Simulation summary

Crystal; Space group; Method; Result
Rb2Lu2Ti3O10 (100); P2_1/c; DFT (r2SCAN); surface energy 0.12 J/m²
Zr36Ga18N19; P-6m2; DFT (r2SCAN); volume 16.0 Å³ per atom